Formula & Space group & Case & Method & Remark & Vacuum work function [eV] \\
\hline
η-AuSn4 & Ccce, orthorhombic & (110) slab, 8.7 Å thick film & GGA-PBE & - & 4.11 \\
CoAl6 & I4/mmm, tetragonal & (100) slab, 7.0 Å thick film & GGA-PBEsol & - & 4.00 \\
HfVN2 & P-6m2, hexagonal & (11-20) slab, 7.1 Å thick film & DFT-LDA & - & 2.83 \\
SbVSe4 & P2/m, monoclinic & 2D form, 2L & DFT-LDA & doubtful & 5.39 \\
AuCu3-type YIn3 & Pm-3m & (111) surface, 7.9 Å film & DFT-LDA & - & 4.18 \\
NiPt & R-3m, rhombohedral & (11-20) slab, 8.0 Å thick film & GGA-PBEsol & - & 4.75 \\
NiSi & - & slab cut parallel to the (001) plane, thickness ~11 Å, Pt replacing the outermost Ni atoms & GGA-PBEsol & - & 4.92 \\
FeAl & Pm-3m, cubic & (110) slab, 8.2 Å thick film & optB86b-vdW & - & 4.70 \\
TaNbCN & P3m1, trigonal & (11-20) slab, 6.0 Å thick film & DFT-LDA & - & 3.89 \\
KFe2As2 & I4/mmm, tetragonal & (101) slab, 3.6 Å thick film & GGA-PBEsol & - & 4.03 \\
2H Cu3Al martensite & - & (100) slab, 4.2 Å thick film & r2SCAN meta-GGA & - & 4.68 \\
B2NAs & C2/m, monoclinic & (010) slab, 3.9 Å thick film & GGA-PBE & - & 4.84 \\